Calculated properties

With DD-PBE0 on HSE06 geometries, we obtain for a Nb substitutional on Hf next to a N substitutional on O in monoclinic hafnium dioxide (charge +1, spin 1/2, on the O site with 3 Hf at a mean 2.08 Å, about C1 symmetry, nucleus: Nb with 6 O at 1.92 to 2.20 Å and 1 N at 2.01 Å, part of the defect, 2.01 Å from the atom with the most spin) (remark: not checked against measurements; this charge is never the stable one; the sign means little, as η is near 1) a nuclear quadrupole coupling constant for niobium-93 of 52.9 MHz.